First-principles data

CoRhAs(101) surface [Pnma, #62] by PBEsol → γ_surf 1.44 J m⁻²
MnWSiS₆ [Pm, #6] by r²SCAN+rVV10 → mean atomic volume 18.2 Å3/atom